crystal, case, functional, remark, energy relative to its polar form at 2 V/nm [meV per 10-atom cell]
a CuInP2S6-type monolayer of CuInP2S6 at the transition state of uniform reversal with its dipole opposite to the polar form's, "the polar form is taken with its dipole pointing up, in an applied vertical field D/ε0, positive upward, atoms held fixed", DFT (LDA), not checked against measurements, 228.39